DFT results

With r²SCAN, we obtain for La2Ir3Ge5 (Ibam) (r2SCAN structure, axes c < a < b) a ρ₀λ product along a (constant mean free path approximation) of 36.0 ×10⁻¹⁶ Ω m², a b-axis ρ₀λ figure of merit in the constant-mean-free-path approximation of 33.5 ×10⁻¹⁶ Ω m², a product of bulk resistivity and electron mean free path for current along c, with constant mean free path of 30.1 ×10⁻¹⁶ Ω m² and a resistivity-mean free path product ρλ in the constant-λ approximation (from the orientationally averaged conductivity) of 33.1 ×10⁻¹⁶ Ω m².
Calculations on full-Heusler ScPt2Sn (geometry optimized at the r²SCAN level) with HSE06 (remark: the lattice has imaginary phonons at 295 K in one or more functionals) yield a ρ₀λ figure of merit in the constant-mean-free-path approximation of 11.1 ×10⁻¹⁶ Ω m².
With r2SCAN + SOC, we obtain for AuPb3 (I-42m) (geometry optimized at the r²SCAN level) a ρ₀λ product along a (constant mean free path approximation) of 34.8 ×10⁻¹⁶ Ω m², a product of bulk resistivity and electron mean free path for current along c, with constant mean free path of 19.0 ×10⁻¹⁶ Ω m² and a resistivity-mean free path product ρλ in the constant-λ approximation (from the orientationally averaged conductivity) of 27.2 ×10⁻¹⁶ Ω m².
With r2SCAN + SOC, we obtain for CaPdSi (P21/c) (r2SCAN cell and atomic positions, with c > a > b) a resistivity-mean free path product ρλ in the constant-λ approximation (from the orientationally averaged conductivity) of 26.8 ×10⁻¹⁶ Ω m².
With LAK, we obtain for β-MoGe2 (I4/mmm) (r2SCAN structure) a ρ₀λ product along a (constant mean free path approximation) of 75.8 ×10⁻¹⁶ Ω m², a product of bulk resistivity and electron mean free path for current along c, with constant mean free path of 68.3 ×10⁻¹⁶ Ω m² and a resistivity-mean free path product ρλ in the constant-λ approximation (from the orientationally averaged conductivity) of 73.1 ×10⁻¹⁶ Ω m².
With LAK, we obtain for Cu3Au-type ZrIr3 (geometry optimized at the r²SCAN level) a ρ₀λ figure of merit in the constant-mean-free-path approximation of 8.74 ×10⁻¹⁶ Ω m².
Calculations on ZrReSi (P-62m) (geometry optimized at the r²SCAN level) with HSE06 yield a ρ₀λ product along a (constant mean free path approximation) of 61.1 ×10⁻¹⁶ Ω m², a product of bulk resistivity and electron mean free path for current along c, with constant mean free path of 21.0 ×10⁻¹⁶ Ω m² and a resistivity-mean free path product ρλ in the constant-λ approximation (from the orientationally averaged conductivity) of 37.3 ×10⁻¹⁶ Ω m².
Calculations on NbBe2 (Fd-3m) (r2SCAN structure) with r²SCAN yield a ρ₀λ figure of merit in the constant-mean-free-path approximation of 19.0 ×10⁻¹⁶ Ω m².
Calculations on SrBi3 (Pm-3m) (r2SCAN structure) with LAK (remark: without dispersion, so weakly bound layers or chains may lie too far apart) yield a ρ₀λ figure of merit in the constant-mean-free-path approximation of 13.0 ×10⁻¹⁶ Ω m².
Calculations on BaZnSi (P63/mmc) (geometry optimized at the r²SCAN level) with r2SCAN + SOC yield a ρ₀λ product along a (constant mean free path approximation) of 44.8 ×10⁻¹⁶ Ω m², a product of bulk resistivity and electron mean free path for current along c, with constant mean free path of 114 ×10⁻¹⁶ Ω m² and a resistivity-mean free path product ρλ in the constant-λ approximation (from the orientationally averaged conductivity) of 56.2 ×10⁻¹⁶ Ω m².
Calculations on Cu3Au-type LiAu3 (geometry optimized at the r²SCAN level) with HSE06 yield a ρ₀λ figure of merit in the constant-mean-free-path approximation of 11.8 ×10⁻¹⁶ Ω m².
Calculations on SrPt2Cd4 (P42/mnm) (geometry optimized at the r²SCAN level) with LAK yield a ρ₀λ product along a (constant mean free path approximation) of 17.6 ×10⁻¹⁶ Ω m², a product of bulk resistivity and electron mean free path for current along c, with constant mean free path of 11.9 ×10⁻¹⁶ Ω m² and a resistivity-mean free path product ρλ in the constant-λ approximation (from the orientationally averaged conductivity) of 15.2 ×10⁻¹⁶ Ω m².
Calculations on YNi3Ga2 (P6/mmm) (r2SCAN structure) with r²SCAN yield a ρ₀λ product along a (constant mean free path approximation) of 40.5 ×10⁻¹⁶ Ω m², a product of bulk resistivity and electron mean free path for current along c, with constant mean free path of 6.63 ×10⁻¹⁶ Ω m² and a resistivity-mean free path product ρλ in the constant-λ approximation (from the orientationally averaged conductivity) of 15.0 ×10⁻¹⁶ Ω m².
Calculations on EuGe2-type barium disilicide (geometry optimized at the r²SCAN level) with r²SCAN yield a ρ₀λ product along a (constant mean free path approximation) of 25.7 ×10⁻¹⁶ Ω m², a product of bulk resistivity and electron mean free path for current along c, with constant mean free path of 34.4 ×10⁻¹⁶ Ω m² and a resistivity-mean free path product ρλ in the constant-λ approximation (from the orientationally averaged conductivity) of 28.1 ×10⁻¹⁶ Ω m².
Calculations on LaIrP (I41md) (geometry optimized at the r²SCAN level) with r²SCAN yield a ρ₀λ product along a (constant mean free path approximation) of 17.6 ×10⁻¹⁶ Ω m², a product of bulk resistivity and electron mean free path for current along c, with constant mean free path of 24.5 ×10⁻¹⁶ Ω m² and a resistivity-mean free path product ρλ in the constant-λ approximation (from the orientationally averaged conductivity) of 19.5 ×10⁻¹⁶ Ω m².
With r²SCAN, we obtain for LaNi9Si2 (I41/amd) (geometry optimized at the r²SCAN level) a ρ₀λ product along a (constant mean free path approximation) of 27.5 ×10⁻¹⁶ Ω m², a product of bulk resistivity and electron mean free path for current along c, with constant mean free path of 11.9 ×10⁻¹⁶ Ω m² and a resistivity-mean free path product ρλ in the constant-λ approximation (from the orientationally averaged conductivity) of 19.1 ×10⁻¹⁶ Ω m².
Calculations on ScHCl (R-3m) (geometry optimized at the r²SCAN level) with HSE06 (remark: without dispersion, so weakly bound layers or chains may lie too far apart) yield a ρ₀λ product along a (constant mean free path approximation) of 63.1 ×10⁻¹⁶ Ω m², a product of bulk resistivity and electron mean free path for current along c, with constant mean free path of 5350 ×10⁻¹⁶ Ω m² and a resistivity-mean free path product ρλ in the constant-λ approximation (from the orientationally averaged conductivity) of 94.1 ×10⁻¹⁶ Ω m².
Calculations on CaAgBi (P63/mmc) (r2SCAN structure) with r²SCAN (remark: without dispersion, so weakly bound layers or chains may lie too far apart; its Fermi surface is small, so slight doping could change this greatly) yield a ρ₀λ product along a (constant mean free path approximation) of 348 ×10⁻¹⁶ Ω m², a product of bulk resistivity and electron mean free path for current along c, with constant mean free path of 1130 ×10⁻¹⁶ Ω m² and a resistivity-mean free path product ρλ in the constant-λ approximation (from the orientationally averaged conductivity) of 453 ×10⁻¹⁶ Ω m².
Calculations on LaCuAl3 (I4mm) (geometry optimized at the r²SCAN level) with r2SCAN + SOC yield a ρ₀λ product along a (constant mean free path approximation) of 18.8 ×10⁻¹⁶ Ω m², a product of bulk resistivity and electron mean free path for current along c, with constant mean free path of 23.5 ×10⁻¹⁶ Ω m² and a resistivity-mean free path product ρλ in the constant-λ approximation (from the orientationally averaged conductivity) of 20.2 ×10⁻¹⁶ Ω m².
Calculations on CuAuSn (I4/mmm) with r²SCAN (remark: not checked against measurements) yield a ρ₀λ product along a (constant mean free path approximation) of 9.39 ×10⁻¹⁶ Ω m², a product of bulk resistivity and electron mean free path for current along c, with constant mean free path of 15.9 ×10⁻¹⁶ Ω m² and a directionally averaged resistivity–mean free path product, constant-λ approximation of 10.9 ×10⁻¹⁶ Ω m².
Calculations on RhTe (P63/mmc) with r²SCAN (remark: not checked against measurements) yield a ρ₀λ product along a (constant mean free path approximation) of 12.3 ×10⁻¹⁶ Ω m², a product of bulk resistivity and electron mean free path for current along c, with constant mean free path of 7.86 ×10⁻¹⁶ Ω m² and a directionally averaged resistivity–mean free path product, constant-λ approximation of 10.4 ×10⁻¹⁶ Ω m².
Calculations on YMgCu4 (F-43m) (geometry optimized at the r²SCAN level) with GGA-PBEsol yield a ρ₀λ figure of merit in the constant-mean-free-path approximation of 12.9 ×10⁻¹⁶ Ω m².
Calculations on Nb7As4 (C2/m) (r²SCAN geometry, b < c < a setting) with HSE06 yield a resistivity-mean free path product ρλ in the constant-λ approximation (from the orientationally averaged conductivity) of 22.7 ×10⁻¹⁶ Ω m².
Calculations on LiCa2Ge3 (Pnnm) (geometry optimized at the r²SCAN level, axis convention c < a < b) with r2SCAN + SOC yield a ρ₀λ product along a (constant mean free path approximation) of 75.1 ×10⁻¹⁶ Ω m², a b-axis ρ₀λ figure of merit in the constant-mean-free-path approximation of 693 ×10⁻¹⁶ Ω m², a product of bulk resistivity and electron mean free path for current along c, with constant mean free path of 18.0 ×10⁻¹⁶ Ω m² and a resistivity-mean free path product ρλ in the constant-λ approximation (from the orientationally averaged conductivity) of 42.7 ×10⁻¹⁶ Ω m².
Calculations on TaOsTe4 (Pmn21) (r2SCAN-relaxed structure, a < b < c) with r2SCAN + SOC (remark: without dispersion, so weakly bound layers or chains may lie too far apart) yield a ρ₀λ product along a (constant mean free path approximation) of 26.2 ×10⁻¹⁶ Ω m², a b-axis ρ₀λ figure of merit in the constant-mean-free-path approximation of 136 ×10⁻¹⁶ Ω m², a product of bulk resistivity and electron mean free path for current along c, with constant mean free path of 343 ×10⁻¹⁶ Ω m² and a resistivity-mean free path product ρλ in the constant-λ approximation (from the orientationally averaged conductivity) of 61.9 ×10⁻¹⁶ Ω m².
Calculations on LuRhGe (Pnma) (r2SCAN cell and atomic positions, with c > a > b) with r²SCAN yield a ρ₀λ product along a (constant mean free path approximation) of 32.1 ×10⁻¹⁶ Ω m², a b-axis ρ₀λ figure of merit in the constant-mean-free-path approximation of 17.7 ×10⁻¹⁶ Ω m², a product of bulk resistivity and electron mean free path for current along c, with constant mean free path of 26.8 ×10⁻¹⁶ Ω m² and a resistivity-mean free path product ρλ in the constant-λ approximation (from the orientationally averaged conductivity) of 24.0 ×10⁻¹⁶ Ω m².
Calculations on SrPdTl2 (Cmcm) (r2SCAN-relaxed structure, a < c < b) with GGA-PBEsol yield a ρ₀λ product along a (constant mean free path approximation) of 13.2 ×10⁻¹⁶ Ω m², a b-axis ρ₀λ figure of merit in the constant-mean-free-path approximation of 17.7 ×10⁻¹⁶ Ω m², a product of bulk resistivity and electron mean free path for current along c, with constant mean free path of 16.8 ×10⁻¹⁶ Ω m² and a resistivity-mean free path product ρλ in the constant-λ approximation (from the orientationally averaged conductivity) of 15.7 ×10⁻¹⁶ Ω m².
Calculations on AuCu3-type YSn3 (Pm-3m) with HSE06 (remark: not checked against measurements) yield a ρ₀λ figure of merit in the constant-mean-free-path approximation of 9.12 ×10⁻¹⁶ Ω m².
Calculations on purple gold (AuAl2) with r²SCAN (remark: not checked against measurements) yield a ρ₀λ figure of merit in the constant-mean-free-path approximation of 10.2 ×10⁻¹⁶ Ω m².
With r²SCAN, we obtain for tetragonal tin monophosphide (remark: not checked against measurements) a ρ₀λ product along a (constant mean free path approximation) of 8.97 ×10⁻¹⁶ Ω m², a product of bulk resistivity and electron mean free path for current along c, with constant mean free path of 70.2 ×10⁻¹⁶ Ω m² and a directionally averaged resistivity–mean free path product, constant-λ approximation of 12.6 ×10⁻¹⁶ Ω m².
With HSE06, we obtain for Pd3Si (Pnma) (r2SCAN structure, axes c < a < b) a ρ₀λ product along a (constant mean free path approximation) of 31.4 ×10⁻¹⁶ Ω m², a b-axis ρ₀λ figure of merit in the constant-mean-free-path approximation of 26.6 ×10⁻¹⁶ Ω m², a product of bulk resistivity and electron mean free path for current along c, with constant mean free path of 35.0 ×10⁻¹⁶ Ω m² and a resistivity-mean free path product ρλ in the constant-λ approximation (from the orientationally averaged conductivity) of 30.6 ×10⁻¹⁶ Ω m².
With HSE06, we obtain for Zr5Sn3Se (P63/mcm) (geometry optimized at the r²SCAN level) a ρ₀λ product along a (constant mean free path approximation) of 48.2 ×10⁻¹⁶ Ω m², a product of bulk resistivity and electron mean free path for current along c, with constant mean free path of 23.6 ×10⁻¹⁶ Ω m² and a resistivity-mean free path product ρλ in the constant-λ approximation (from the orientationally averaged conductivity) of 35.8 ×10⁻¹⁶ Ω m².